Computed values

SiO2(101) (α-cristobalite, single SiOH: 4.9 nm⁻²), O atom (in C4H13N2OSn; bonded to H and Sn; accepting an H bond from O, donating an H bond to O) of the adsorbed product of the step O-Sn(NMe2)3* + H2O → O-Sn(NMe2)2(OH)* + HNMe2 (earlier: Sn(NMe2)4 binds at O-H and loses NMe2 as HNMe2), at a coverage of 0.61/nm² by r²SCAN on r²SCAN+rVV10 geometries (remark: the product may have lower forms) => net Bader charge of the oxygen atom in the ground state -1.25 e, Bader charge on O in the core-hole state, including the charge of the hole -0.80 e, Bader electrons gained by the adsorbate upon core-hole creation (overestimates the charge transfer) 0.15
bare α-Al2O3(0001), surface O atom (bonded to 3 Al, and to Si of the adsorbate; 0.2 Å below the adsorbate-free surface's top heavy atom) beside reacted SiH2Cl2 (split into SiH2 (on O) and 2 × Cl (on Al)), coverage 0.73 per nm² by r²SCAN on r²SCAN+rVV10 geometries (remark: other products may be lower) => net Bader charge of the oxygen atom in the ground state -1.67 e, Bader charge on O in the core-hole state, including the charge of the hole -0.97 e
hydroxylated m-HfO2(-111) slab with 2.3 singly coordinated and 2.3 bridge-bonded OH groups per nm² of surface, surface O atom (bonded to O and 3 Hf; 1.3 Å below the adsorbate-free surface's top heavy atom) beside reacted XeF2 (split into Xe (on Hf) and 2 × F (on Hf)), at a coverage of 0.76/nm² by r²SCAN on r²SCAN+rVV10 geometries (remark: other products may be lower; less sure, as electrons probably drifted into a level that the hole pulls down) => Bader charge on O in the core-hole state, including the charge of the hole -0.42 e
monoclinic ZrO2, complex formed by a H interstitial and an Al substitutional on Zr, charge state -2 by DFT-r2SCAN => q_Bader(O) for one atom 3.8 Å from the defect center (higher of 2 distinct values at this distance) -1.31 e, atoms-in-molecules (AIM) charge of one oxygen atom 4.0 Å from the defect's center -1.36 e, atoms-in-molecules (AIM) charge of one zirconium atom 4.2 Å from the defect's center 2.64 e
amorphous InGaZnO4 bearing 6.9 OH groups per square nanometer, surface O atom (bonded to Ga, and to Ta of the adsorbate; 1.0 Å below the adsorbate-free surface's top heavy atom) beside reacted TaCl5 (split into Cl4Ta (on In and O) and Cl (on Ga)), at a coverage of 0.86/nm² by r²SCAN on r²SCAN+rVV10 geometries (remark: one small patch, and a learned potential made the glass; the surface is metastable, as it has a lower form; other products may be lower) => net Bader charge of the oxygen atom in the ground state -1.17 e, Bader charge on O in the core-hole state, including the charge of the hole -0.74 e